Simulation summary

| Formula | Case | Method | Remark | ⁷¹Ga quadrupolar coupling constant C_Q [MHz] | EFG tensor asymmetry |
|---|---|---|---|---|---|
| reduced-density amorphous InGaZnO₄ (ρ = 5.24 g cm⁻³) | Ga atom (neighbours O at 1.85, 1.88, 2.02 and 2.09 Å; H at 1.68 Å; nearest metal Zn at 3.13 Å; 1.68 Å from the defect) at an O vacancy holding one H (charge -1; as H on metal; the missing O was bonded to 1 In, 1 Ga and 1 Zn; nearest metals Zn at 1.5 Å, Ga at 1.9 Å, In at 2.2 Å, Zn at 2.7 Å and In at 3.1 Å) | LAK on r²SCAN geometries | such values missed their lab check; a learned potential made the glass; metals trap two of the electrons, and in HSE06 such forms are almost never as stable as charge +1; the sign means little, as η is near 1 | -12.6 | 0.93 |